First-principles data

Ni4Cu5 (I4/mmm) | GGA-PBEsol | ΔEf 0.02 eV/atom
CsAs4N3O6 (P6/mmm) | rev-vdW-DF2 | ΔEf -1.03 eV/atom